Calculated properties

When HfO2 with a four-coordinated vacancy next to strontium under Δμ(O) = −2 eV conditions is calculated with VASP (PBEsol, Makov-Payne) (remark: Fermi level 2 eV below the conduction edge), the formation energy is 3.45 eV.